crystal, space group, case, functional, E_form [eV per atom]
In₄Se₃S₂, "C2/m, #12", -, r2SCAN+rVV10, -0.62
Ir₁₆O₄₅(NO₃), "R32, #155", no spin, DFT-r2SCAN, -0.56
CsSmZnTe₃, "Cmcm, #63", -, DFT-HSE06, -1.31
Mo₅AlGe₂, "I4/mcm, #140", -, DFT-r2SCAN, -0.15
Nd2Zn15Ge2, R-3m, -, DFT-r2SCAN, -0.23
NiIr₃, "I4/mmm, #139", -, DFT-r2SCAN, 0.01
RhSn, P213, no spin, r2SCAN+rVV10, -0.49
BaB₂S₃O₁₃, "Pnma, #62", -, DFT-r2SCAN, -1.99